formula; case; functional; remark; result
surface reaction MoCl4_ad → MoCl3_ad + Cl_ad on Si-terminated MoSi2(112) (tetragonal phase) in the presence of 7.3 coadsorbed H per nm²; 1.24 nm² cell; r2SCAN+rVV10//rev-vdW-DF2; "the same calculation in rev-vdW-DF2 missed its lab check on clean surfaces' barriers; the layer rearranges into a higher form than its reference, and a lower one may exist"; "transition-state energy relative to the adsorbed reactant 0.27 eV; Ea,app (from the gas-phase reactant) -1.84 eV; change in transition-state energy from the clean surface, with both energies relative to the gas 0.85 eV"
decomposition of chemisorbed or physisorbed COOH to surface-bound CO2 and H on Al/Ru-terminated RuAl(110); -; RPBE//rev-vdW-DF2; -; transition-state energy relative to the adsorbed reactant 0.99 eV